Computed values

When the etch step (*Ge)SiCl3 + *Ge-Cl → *Ge + *Ge + SiCl4(g) (SiCl4 leaving, with a neighbour's Cl; once the site has reacted with 2 Cl2) on Si₀.₅Ge₀.₅(100)(2×1) with two Cl per dimer (one on each atom) (at the Si that starts bonded to Cl at 2.07, Cl at 2.07, Cl at 2.08, Cl at 2.68 and Ge at 2.55 Å, whose 2.55 Å bond breaks, 1.22 nm² cell) is calculated with RPBE//r2SCAN+rVV10 (remark: r2SCAN+rVV10 missed its lab check on barriers; includes the strain of a crowded layer; one random arrangement of the alloy), the energy barrier is -0.03 eV and the overall activation barrier including desorption (largest uphill energy difference from any state to a later one) is 0.00 eV.
When the reaction O-H* + O-Sn(NMe2)3* → (O)2Sn(NMe2)2* + HNMe2 (later ligand exchange; following O-H* + Sn(NMe2)4 → O-Sn(NMe2)3* + HNMe2; the grafted Sn is bonded to one O of the surface) on α-cristobalite SiO₂(101) surface with 4.9 single silanol groups/nm² (simulation cell of area 1.63 nm²) is calculated with RPBE//r2SCAN+rVV10 (remark: r2SCAN+rVV10 missed its lab check on barriers; a higher saddle may lie on the way; the saddle covers only a later part of the step), the activation energy is 0.42 eV and the largest energy rise from any state to any later state along the reaction coordinate, including product desorption is 0.42 eV.
When the reaction N-H* + Si3H8 → N-SiH2(SiH3)* + SiH4 (first ligand exchange) on (0001) surface of β-Si₃N₄ covered with NH₂ (6.0 nm⁻²) and NH (6.0 nm⁻²) (simulation cell of area 1.50 nm²) is calculated with rev-vdW-DF2//r2SCAN+rVV10 (remark: r2SCAN+rVV10 missed its lab check on barriers; a higher saddle may lie on the way; the saddle covers only part of the step), the activation energy Ea measured from the adsorbed state is 1.15 eV, the barrier height measured from the separated reactants is 0.72 eV, the reverse barrier from the adsorbed products is 1.53 eV and the largest energy rise from any state to any later state along the reaction coordinate, including product desorption is 1.15 eV.
We ran rev-vdW-DF2//r2SCAN+rVV10 on the reaction SiH3* → SiH2* + H* (further dissociation; following SiH3(NiPr2) → SiH3* + NiPr2*; the grafted Si is bonded to one O of the surface) on bare m-HfO₂(-111) (simulation cell of area 1.31 nm²) (remark: not checked against measurements) and found that its activation energy is 0.83 eV and its barrier ΔE‡ to the back reaction is 0.09 eV.
We ran RPBE//r2SCAN+rVV10 on the reaction Si-H* + ZnEt2 → Si-ZnEt* + C2H6 (ligand exchange on a hydrogen-ended surface) on 4H-SiC(0001):H, one H atom per outermost Si (simulation cell of area 0.98 nm²) (remark: not checked against measurements; on the hexagonally stacked one of this polytype's two terraces) and found that its activation energy Ea measured from the adsorbed state is 1.98 eV, its barrier height measured from the separated reactants is 2.22 eV, its reverse barrier from the adsorbed products is 2.53 eV and its largest energy rise from any state to any later state along the reaction coordinate, including product desorption is 2.22 eV.
We ran HSE06-D3(BJ)//r2SCAN+rVV10 on the reaction O-La(C5H5)2* + H2O → O-La(C5H5)(OH)* + CpH (co-reactant's ligand exchange; following O-H* + LaCp3 → O-La(C5H5)2* + CpH; the grafted La is bonded to one O and two OH of the surface) on hydroxylated hexagonal La2O3(0001), with 10.0 OH per nm² (1.20 nm² cell) (remark: r2SCAN+rVV10 missed its lab check on barriers; the barrier may be largely the molecule's release from another site; the reference surface relaxed to a lower form; the surface rearranged as it relaxed) and found that its Ea from the adsorbed state is 0.98 eV, its ETS − E(separated reactants) is 0.05 eV, its reverse barrier from the adsorbed products is 0.38 eV and its overall barrier height, largest energy difference between any state and a later, higher one, counting desorption is 1.26 eV.
When the etch step (*Ge)GeH3 + *Ge-H → *Ge + *Ge + GeH4(g) (GeH4 leaving, with a neighbour's H; once the site has reacted with 2 H2) on Ge(100)-(2×1), with one H on each dimer atom (1.28 nm² cell) is calculated with HSE06-D3(BJ)//r2SCAN+rVV10 with a ωB97M-V cluster correction (remark: r2SCAN+rVV10 missed its lab check on barriers), the energy barrier is 1.61 eV and the overall activation barrier including desorption (largest uphill energy difference from any state to a later one) is 1.80 eV.
We ran RPBE//r2SCAN+rVV10 on the etch step *NbF + *F → NbF2(g) (the Nb is an adatom, and takes F from the terrace) on Nb(110) with 3.3 F per nm² on its terrace (1.23 nm² cell) (remark: not checked against measurements; a higher saddle may lie on the way) and found that its activation barrier is 0.33 eV and its reverse barrier from the adsorbed products is 0.82 eV.
We ran RPBE//r2SCAN+rVV10 on the reaction GeH3SiH3(g) + H* → GeH3* + SiH4(g) (exchange with a surface group; the molecule's Ge atom gives one of its own H atoms to the leaving group, and takes the surface's) at a surface Si atom on H-terminated Si(110) (simulation cell of area 1.25 nm²) (remark: not checked against measurements; the saddle covers only part of the step) and found that its activation energy Ea measured from the adsorbed state is 1.51 eV, its barrier height measured from the separated reactants is 1.63 eV, its reverse barrier from the adsorbed products is 1.45 eV and its largest energy rise from any state to any later state along the reaction coordinate, including product desorption is 1.63 eV.
We ran HSE06-D3(BJ)//r2SCAN+rVV10 on the reaction O-SiHCl2* + H2O → O-SiHCl(OH)* + HCl (co-reactant's ligand exchange; following O-H* + SiHCl3 → O-SiHCl2* + HCl; the grafted Si is bonded to one O of the surface) on hydroxylated α-Al₂O₃ (0001) with a bridging OH density of 15.3 nm⁻² (simulation cell of area 1.37 nm²) (remark: r2SCAN+rVV10 missed its lab check on barriers) and found that its activation energy Ea measured from the adsorbed state is 0.46 eV, its barrier height measured from the separated reactants is -0.19 eV, its activation energy of the back reaction from an intermediate is 0.56 eV and its largest energy rise from any state to any later state along the reaction coordinate, including product desorption is 0.68 eV.
We ran HSE06-D3(BJ)//r2SCAN+rVV10 on the etch step (*Cl)3(*O)(*OH)ZrCl → the surface without it + ZrCl4(g) (ZrCl4 leaving; once the site has reacted with 4 HCl) on pristine monoclinic ZrO₂(001) (in-plane cell area of 1.07 nm²) (remark: not checked against measurements; the products lie above the transition state; the saddle covers only part of the step; the surface is metastable, as it has a lower form) and found that its energy barrier is 2.04 eV and its overall activation barrier including desorption (largest uphill energy difference from any state to a later one) is 3.03 eV.
When the ligand transfer F* + AlCl(CH3)2 → CH3* + AlFCl(CH3), which hands CH3 to the added Ga atom (originally bonded to 6 F) on (01-12) GaF₃ with one additional GaF₃ unit (cell area 2.01 nm²) is calculated with r2SCAN+rVV10 (remark: this method missed its lab check on barriers; a higher saddle may lie on the way; a lower path may exist; the barrier may be largely the molecule's release from another site), the Ea from the adsorbed state is 1.73 eV, the ETS − E_separated reactants is -0.61 eV and the reverse barrier from the adsorbed products is 1.09 eV.
When the reaction H* + H* → H2(g) (recombinative desorption) at two top atoms that face each other across a trough (Ga-H and Sb-H) on otherwise clean (110)-oriented GaSb surface (surface supercell of 1.58 nm²) is calculated with r2SCAN+rVV10 (remark: this method missed its lab check on barriers), the activation barrier is 0.65 eV and the reverse barrier from the adsorbed products is 1.08 eV.
When the reaction O-InMe2* → O-In(CH2)* + CH4 (hydrogen transfer between ligands; following O-H* + InMe3 → O-InMe2* + CH4; the grafted In is bonded to one O and one OH of the surface) on hydroxylated bixbyite In₂O₃(111) (3.4 bridging OH nm⁻²) (surface supercell of 1.78 nm²) is calculated with rev-vdW-DF2//r2SCAN+rVV10 (remark: not checked against measurements; a spin crossing wasn't calculated; charge probably enters the slab's conduction band, so it's sensitive to the k-mesh and method), the activation barrier is 1.79 eV and the reverse activation barrier with an intermediate as starting state is 0.82 eV.
When the reaction H2O → OH* + H* (dissociative adsorption) on bare anatase TiO₂(101) (simulation cell of area 1.16 nm²) is calculated with RPBE//r2SCAN+rVV10 (remark: r2SCAN+rVV10 missed its lab check on barriers), the activation energy Ea measured from the adsorbed state is 0.62 eV, the barrier height measured from the separated reactants is 0.16 eV and the barrier ΔE‡ to the back reaction is 0.26 eV.
We ran HSE06-D3(BJ)//r2SCAN+rVV10 on the reaction O-H* + WF6 → O-WF5* + HF (first ligand exchange) on AlN(10-10) surface terminated by one OH per top-layer Al and one H per top-layer N (surface supercell of 0.93 nm²) (remark: r2SCAN+rVV10 missed its lab check on barriers; other bonds change too) and found that its Ea from the adsorbed state is 0.26 eV and its overall barrier height, largest energy difference between any state and a later, higher one, counting desorption is 0.66 eV.